According to r2SCAN meta-GGA, ordered Hf<sub>2.5</sub>Zr<sub>0.5</sub>Co<sub>2</sub> [No. 123] has a total magnetic moment per atom of 0.4 μB/atom. At the HSE06 hybrid DFT level, a neutral Bi vacancy (VBi) (6-fold site) in a sheet of Bi<sub>2</sub>Te<sub>3</sub> (30-atom supercell) shows a calculated maximum gap around the Fermi energy of 1.119 eV and a calculated ε(lowest unoccupied) − ε(highest occupied) of 0.000 eV. According to HSE06 hybrid DFT, a neutral Sr vacancy (VSr) in SrZnSi [No. 194] (relative to the pure elements, supercell of 24 atoms) (remark: doubtful: it includes the strain energy of another functional's geometry) has a formation energy of 3.7 eV. According to DFT-LDA, SnGe<sub>2</sub> [No. 8] has an electronic density of states near the Fermi level (within about 0.4 eV) of 0.097 states/eV per atom. According to DFT (PBEsol), a sheet of WO2Cl2 has an a-axis lattice constant of 3.863 Å, a unit-cell parameter b of 7.638 Å and a vertical distance between the top and bottom atoms of 4.522 Å. At the PET-MAD-S 1.6+D3(BJ) (machine-learned potential) level, LiGaSeS [No. 24] shows a volume per atom of 21 Å3/atom. According to HSE06+D3(BJ), Zn incorporated on the In sublattice (ZnIn) (site 2 of 6) in In<sub>6</sub>Se<sub>5</sub>S [No. 156] (on 1 of 18 sublattice sites) (remark: doubtful) has a net spin magnetization integrated over the cell of 1 Bohr magnetons. According to r2SCAN meta-GGA, the (001) surface plane of V<sub>11</sub>Ir [No. 71] (6.2 Å thick layer) has a surface formation energy of 3.0 J m-2. According to r²SCAN+D3(BJ)-ATM, AgBiSb<sub>2</sub>Te<sub>4</sub> [No. 139] has an electronic density of states near the Fermi level (within about 0.4 eV) of 0.457 states/eV per atom. According to HSE06 hybrid DFT, the (100) surface of WPtAu [P4/nmm] (4.2 Å film) has a calculated E<sub>g</sub> of 0.0 eV. At the r2SCAN meta-GGA level, Cr<sub>9</sub>LiSi<sub>17</sub> [No. 5] shows a calculated ε(lowest unoccupied) − ε(highest occupied) of 0.000 eV. At the r²SCAN+rVV10 level, tetragonal antiperovskite Cr<sub>3</sub>NAs shows an electronic density of states near the Fermi level (within about 0.2 eV) of 0.658 states/eV per atom, a spin polarisation of the electronic states near the Fermi level of 12.71 % and a maximum atom-resolved spin moment of 2.331 Bohr magnetons. According to SOGGA11, Ba6Au3AsP2 [Immm] has a volume per atom of 32 Å3/atom. At the HSEsol level, the (110) surface plane of Mg<sub>5</sub>Hf<sub>3</sub> [No. 123] (6.6 Å thick layer) shows a calculated E<sub>g</sub> of 0.0 eV. At the HSE06 hybrid DFT level, a (001) slab of Mg<sub>5</sub>In<sub>2</sub>Sn<sub>2</sub> (~12 Å thick, indexed on the ordered crystal's axes, outermost In replaced by Cd) shows a calculated E<sub>g</sub> of 0.0 eV. At the DFT-LDA level, a nanosheet of Ta<sub>2</sub>Se [No. 129] (1 monolayer) shows a work function φ of 4.0 eV. According to r²SCAN+rVV10, the (111) surface plane of Mg<sub>6</sub>Si<sub>2</sub>N [No. 225] (19.5 Å thick layer) has a work function φ of 4.0 eV. According to DFT (PBEsol), a neutral Pb vacancy in Rb2CdPb [Cmcm] (32-atom cell) (remark: doubtful: the moment doesn't fit the electron count, so bands are partly filled on this k-mesh) has a net spin magnetization integrated over the cell of 0.500 Bohr magnetons and a maximum atom-resolved spin moment of 0.023 Bohr magnetons. According to r2SCAN meta-GGA, AgCuGa [No. 187] has an a-axis lattice constant of 4.285 Å and a unit cell dimension c of 2.798 Å. According to r2SCAN meta-GGA, the (001) surface plane of Ti<sub>5</sub>O<sub>2</sub> [No. 15] (10.7 Å thick layer) has a surface formation energy of 2.2 J m-2. According to HSE06 hybrid DFT, BaSb2P [C2/m] has a volume per atom of 32 Å3/atom. According to DFT-LDA, AgInSeTe [R3m] has an electronic density of states near the Fermi level (within about 0.2 eV) of 0.292 states/eV per atom and an average Fermi velocity of 3.189 10⁵ m/s. At the HSE06 hybrid DFT level, a neutral Ni interstitial in HfNiAl5 [P4/mmm] (28-atom cell, from the pure elements) (remark: doubtful: it includes the strain energy of another functional's geometry) shows a formation energy of -0.6 eV. At the r²SCAN+rVV10 level, Ni incorporated on the Ru sublattice (NiRu) in YRu<sub>2</sub>GeP [No. 107] (on 1 of 10 sublattice sites) shows a ΔE<sub>sub</sub> of 0.5 eV.